Crystal  System  Theory  Remark  Result
a-SiO2 (4.1 OH/nm²)  N atom (in C6H20AlN3; bonded to H, 2 C and Al; donating an H bond to O) of reacted Al(NMe2)3 (turned into C6H20AlN3 (with H2 from the slab, on O)), adsorbed at an areal density of 0.69/nm²  PBEsol ΔSCF on r²SCAN+rVV10 geometries  its lab check passed, but had no case like this; one small patch, and a learned potential made the glass; the surface is metastable, as it has a lower form; other products may be lower  N 1s core ionization energy (relative to the vacuum level of the surface with no adsorbate, calibrated using one experimental peak) 406.10 eV
Si3N4(0001) (β phase, NH2: 6.0 nm⁻², NH: 6.0 nm⁻²)  surface N atom (bonded to 3 H and Si; donating an H bond to N, donating an H bond to O; level with the adsorbate-free surface's top heavy atom) beside reacted hexafluoroacetylacetone (enol) (split into C5HF6O2 (with no bond to the surface) and H (on N)), adsorbed at an areal density of 0.67/nm²  r²SCAN ΔSCF on r²SCAN+rVV10 geometries  its lab check passed, but had no case like this; other products may be lower  N 1s core ionization energy (relative to the vacuum level of the surface with no adsorbate, calibrated using one experimental peak) 404.14 eV; N 1s binding energy shift relative to the substrate peak 3.72 eV; initial-state contribution to the N 1s core-level shift relative to the substrate peak 2.65 eV; final-state term of ΔEB(N 1s) relative to the substrate peak 1.07 eV
clean TiN(100) slab  surface N atom (bonded to 5 Ti, and to Mo of the adsorbate; 0.1 Å above the adsorbate-free surface's top heavy atom) beside intact adsorbed MoCl5, adsorbed at an areal density of 0.86/nm²  RPBE ΔSCF on r²SCAN+rVV10 geometries  its lab check passed, but had no case like this; may be in another magnetic state  EB(N 1s) (EF = 0, calibrated to one experimental line) 397.24 eV; N 1s binding energy shift relative to the substrate peak 0.02 eV